Simulation summary

crystal & system & theory & remark & shortest Zr–Cl bond length [Å] & longest Zr-Cl bond distance [Å] & shortest Zr(adsorbate)–Si(surface) bond length [Å] & d$_{max}$(Zr–Si_surf) [Å] & height relative to the topmost heavy atom of the surface before adsorption [Å] \\
\hline
clean (100) surface of silicon with p(2×2) ordering of buckled dimers & Zr atom (bonded to 4 Cl, and to 2 Si of the surface) of intact adsorbed ZrCl4, surface coverage 0.85 nm⁻² & r2SCAN+rVV10 & partly dissociated, with a bond stretched by over 18%; at best metastable, as a reacted form is lower & 2.36 & 2.78 & 2.74 & 2.75 & 2.0 \\